Simulation summary

Within HSE06+D3(BJ), BiTe2 (space group C2/m, no. 12) is found to have a calculated bandgap of 0.71 eV.